Computed values

Compound, Case, Functional, Remark, Shortest bond from adsorbate S to surface Mo [Å]
"BuSH adsorbed on Mo(110), with half a layer of O in threefold hollows (2×1)", "coverage 0.89 per nm², intact", vdW-DF2, "at best metastable, as a reacted form is lower in r2SCAN+rVV10", 2.77